According to r2SCAN meta-GGA, InTiY2N (P4/mmm) has a R at λ = 450 nm of 46 %, a R at λ = 550 nm of 47 %, a R at λ = 633 nm of 50 % and a R at λ = 650 nm of 51 %.
At the HSE06 hybrid DFT level, FrMn2O4 (P-1) shows a calculated minimum direct band gap of 1.88 eV and a calculated SOC-corrected band gap of 1.67 eV.
According to r2SCAN meta-GGA, GaAuSc4O (Cmcm) has a color coordinate L* of 77, an a* coordinate in CIELAB color space of 0.00, a b* value of 6 and a colour coordinate C* (CIELAB) of 6.
According to r2SCAN meta-GGA, NiZr3Hf3Sb2 (P-62m) has a cell volume per atom of 20.9 Å3/atom.
At the r2SCAN+rVV10 level, Ba3Pd2Sb4 (C2/m) shows an ε′(633 nm) of 2.5 and an imaginary part of the dielectric function at 633 nm of 11.
At the r2SCAN+rVV10 level, GaN2H6Cl3 (C2/m) shows an energy above the ground-state hull of 19 meV/atom, a cohesive energy of 3.38 eV per atom and a crystallographic density Dx of 2.37 g/cm3.
At the r2SCAN meta-GGA level, RuCuAgO4 (Imma) shows a volume dependence of the magnetic moment, ∂ln m/∂ln V of 0.41 and a bulk modulus of elasticity of 127 GPa.
At the r2SCAN+U level, VNiRbO4 (R-3) shows an electron effective mass mn* (density of states) of 11 mₑ, a 300 K effective density of conduction-band states NC of 8.7e+20 cm⁻³, a CB1–CB2 separation within the CBM spin channel of 0.30 eV, an effective hole mass of 3.3 mₑ, a mdh* of 6.9 mₑ and an effective density of states at the valence band edge at 300 K of 4.5e+20 cm⁻³.
According to r2SCAN+rVV10, C18H16Cl2N4O2S2 (P-1) has an electron band mass of 2.70 mₑ.
According to r2SCAN+U, Ni2MgO4 (Cm) has a nearest-neighbour bond length d(Ni–O) of 1.87 Å and a nearest-neighbour bond length d(Mg–O) of 1.93 Å.
At the r2SCAN meta-GGA level, VCrMnS4 (Cm) shows a total magnetic moment per atom of 0.00 μ_B/atom.
At the r2SCAN+rVV10 level, Ba2Ag2TeSe2 (C2/m) shows a Vzz(Te) of 32.7 ×10²¹ V/m², a quadrupole asymmetry parameter for tellurium of 0.40, a Vzz(Se) of 13.9 ×10²¹ V/m² and a quadrupole asymmetry parameter for selenium of 0.98.
At the r2SCAN meta-GGA level, ZrAu6Al2 (P-3m1) shows a DOS(EF) of 0.42 per eV per atom.
At the r2SCAN+rVV10 level, HfY2Cs3S6 (C2/m) shows a nearest-neighbour bond length d(Hf–S) of 2.60 Å, a nearest-neighbour bond length d(Y–S) of 2.75 Å and a nearest-neighbour bond length d(Cs–S) of 3.39 Å.
According to r2SCAN meta-GGA, IrSc3Y3Si2 (P-62m) has a DOS(EF) of 0.68 per eV per atom.
According to HSE06 hybrid DFT, PaSrRb2Se4 (P2/m) has a calculated minimum direct band gap of 2.30 eV.
According to r2SCAN+rVV10, GaAgLa2Te5 (Cmc2_1) has a nearest-neighbour bond length d(Ga–Te) of 2.60 Å, a nearest-neighbour bond length d(Ag–Te) of 2.80 Å and a nearest-neighbour bond length d(La–Te) of 3.18 Å.
At the r2SCAN meta-GGA level, PbInRh3S2 (R-3m) shows a ρλ figure of merit along the worst transport axis of 112 ×10⁻¹⁶ Ω m².
According to r2SCAN meta-GGA, Sn5Ga2Ba5 (C2/m) has a Vzz(Ga) of 6.44 ×10²¹ V/m², a quadrupole asymmetry parameter for gallium of 0.04, a magnitude of CQ(Ga) of 26.6 MHz and a highest-frequency Ga NQR line of 13.3 MHz.
According to r2SCAN meta-GGA, Pd6NiTi2 (Fmmm) has an imaginary part of the dielectric constant due to interband transitions at 3 eV of 22 and an imaginary part of the dielectric constant due to interband transitions at 5 eV of 7.4.
At the r2SCAN meta-GGA level, RhMnAs2 (Pmc2_1) shows a DOS(EF) of 0.41 per eV per atom.
At the r2SCAN+U level, NiBiF5 (C2/c) shows a modulus of the Ni atomic spin moment with SO coupling of 1.74 μ_B.
According to r2SCAN meta-GGA, Pd3NiSb2 (Ibam) has a ⟨q_Bader⟩(Ni) of 0.01 e, a ⟨q_Bader⟩(Pd) of -0.28 e and a ⟨q_Bader⟩(Sb) of 0.41 e.
At the r2SCAN meta-GGA level, Ir8Fe3 (C2/m) shows a DOS(EF) of 0.68 per eV per atom.